First-principles data

With HSE06, we obtain for In<sub>2</sub>Al<sub>4</sub>AsPSb<sub>4</sub> [Cm, No. 8] a theoretical E<sub>g</sub> of 0.34 eV.